Calculated properties

According to PET-OMAD-S (machine-learned potential), MgHgZn4Te6 [P3m1] has a second-order elastic constant C44 of 14.92 GPa and a Poisson's ratio from the Hill-averaged bulk and shear moduli of 0.324. At the PBEsol level, CsRb2K2LiBi2 [R-3m] shows a second-order elastic constant C44 of 2.26 GPa, a highest phonon frequency at q = 0 for the cell used in the calculation of 424.2 cm⁻¹, an energy of mixing ΔE_mix (reference states: Rb3K2LiBi2 and Cs3K2LiBi2, both in space group R-3m) of -2.887 meV per atom and a Poisson's ratio from the Hill-averaged bulk and shear moduli of 0.301. At the PET-MAD-S 1.6 (machine-learned potential) level, Zr5Zn4Ga [P4/mmm] shows a second-order elastic constant C44 of 56.62 GPa, a Poisson's ratio from the Hill-averaged bulk and shear moduli of 0.378, a v_L (polycrystal) of 4.480 km s⁻¹, a transverse wave speed c_T in a polycrystalline solid of 1.982 km s⁻¹ and a Debye temperature from elastic constants of 252.2 K. According to PET-OMat-S (machine-learned potential), GdCo9Si2 [I4_1/amd] has a second-order elastic constant C44 of 72.73 GPa and a Poisson's ratio from the Hill-averaged bulk and shear moduli of 0.295. According to PET-OMAD-S (machine-learned potential), AlPtPd2 [C2/m] has a second-order elastic constant C44 of 92.13 GPa, a Poisson's ratio from the Hill-averaged bulk and shear moduli of 0.348, a v_L (polycrystal) of 4.680 km s⁻¹, a transverse wave speed c_T in a polycrystalline solid of 2.260 km s⁻¹ and a Debye temperature from elastic constants of 311.7 K. At the PET-OMAD-S (machine-learned potential) level, Pt4AgZn5 [P4/mmm] shows a second-order elastic constant C44 of 69.86 GPa, a Poisson's ratio from the Hill-averaged bulk and shear moduli of 0.339, a v_L (polycrystal) of 4.085 km s⁻¹, a transverse wave speed c_T in a polycrystalline solid of 2.018 km s⁻¹ and a Debye temperature from elastic constants of 278.6 K. According to SevenNet-l3i5 (machine-learned potential), ZrNiSi [P6_3mc] (remark: doubtful: it relaxed to a cell whose proportions differ from the given one's by over 8%) has a second-order elastic constant C44 of 65.39 GPa, a Poisson's ratio from the Hill-averaged bulk and shear moduli of 0.315, a v_L (polycrystal) of 5.934 km s⁻¹, a transverse wave speed c_T in a polycrystalline solid of 3.083 km s⁻¹ and a Debye temperature from elastic constants of 411.7 K. At the PET-OMat-S (machine-learned potential) level, Hf2Ta2CN3 [P-3m1] shows a second-order elastic constant C44 of 110.4 GPa, a Poisson's ratio from the Hill-averaged bulk and shear moduli of 0.283, a v_L (polycrystal) of 5.757 km s⁻¹, a transverse wave speed c_T in a polycrystalline solid of 3.168 km s⁻¹ and a Debye temperature from elastic constants of 468.6 K. According to PBEsol, TaOsSb [F-43m] has a second-order elastic constant C44 of 82.61 GPa, a Poisson's ratio from the Hill-averaged bulk and shear moduli of 0.329, a v_L (polycrystal) of 4.727 km s⁻¹, a transverse wave speed c_T in a polycrystalline solid of 2.389 km s⁻¹ and a Debye temperature from elastic constants of 296.1 K. According to MACE-MPA-0 (machine-learned potential), Cd2ZrO4 [P4_322] has a second-order elastic constant C44 of 50.14 GPa, a highest phonon frequency at q = 0 for the cell used in the calculation of 620.6 cm⁻¹, a Poisson's ratio from the Hill-averaged bulk and shear moduli of 0.363, a v_L (polycrystal) of 5.340 km s⁻¹, a transverse wave speed c_T in a polycrystalline solid of 2.478 km s⁻¹ and a Debye temperature from elastic constants of 337.9 K. According to PBEsol, BaOsCoO6 [P312] has a second-order elastic constant C44 of 33.68 GPa, a maximum site-projected spin moment of 0.431 Bohr magnetons, a Poisson's ratio from the Hill-averaged bulk and shear moduli of 0.328, a v_L (polycrystal) of 4.894 km s⁻¹, a transverse wave speed c_T in a polycrystalline solid of 2.476 km s⁻¹ and a Debye temperature from elastic constants of 344.3 K. According to MACE-MPA-0 (machine-learned potential), RbKAg2Te2 [P-3m1] has a second-order elastic constant C44 of 7.95 GPa, a Poisson's ratio from the Hill-averaged bulk and shear moduli of 0.259, a v_L (polycrystal) of 2.790 km s⁻¹, a transverse wave speed c_T in a polycrystalline solid of 1.591 km s⁻¹ and a Debye temperature from elastic constants of 161.3 K. At the SevenNet-l3i5 (machine-learned potential) level, TaW2MoP4 [P-6m2] shows a second-order elastic constant C44 of 132.8 GPa, a Poisson's ratio from the Hill-averaged bulk and shear moduli of 0.324, a v_L (polycrystal) of 5.813 km s⁻¹, a transverse wave speed c_T in a polycrystalline solid of 2.967 km s⁻¹ and a Debye temperature from elastic constants of 401.7 K. According to PET-OMat-S (machine-learned potential), Zr2RuGa3 [P63/mmc] has a second-order elastic constant C44 of 94.99 GPa, a Poisson's ratio from the Hill-averaged bulk and shear moduli of 0.265, a v_L (polycrystal) of 5.398 km s⁻¹, a transverse wave speed c_T in a polycrystalline solid of 3.053 km s⁻¹ and a Debye temperature from elastic constants of 393.4 K. According to EAM (force field), Ni4Pt4Cu [I4/mmm] has a second-order elastic constant C44 of 80.05 GPa, a highest phonon frequency at q = 0 for the cell used in the calculation of 250.3 cm⁻¹, an energy of mixing ΔE_mix (reference states: Ni8Cu and Pt8Cu, both in space group I4/mmm) of -135.5 meV per atom, a Poisson's ratio from the Hill-averaged bulk and shear moduli of 0.376, a v_L (polycrystal) of 4.139 km s⁻¹ and a transverse wave speed c_T in a polycrystalline solid of 1.847 km s⁻¹. According to r²SCAN, Mg2GeSiAs4 [I-4] has a second-order elastic constant C44 of 44.41 GPa, a highest phonon frequency at q = 0 for the cell used in the calculation of 385.2 cm⁻¹, a Poisson's ratio from the Hill-averaged bulk and shear moduli of 0.290, a v_L (polycrystal) of 5.179 km s⁻¹, a transverse wave speed c_T in a polycrystalline solid of 2.815 km s⁻¹ and a Debye temperature from elastic constants of 323.8 K.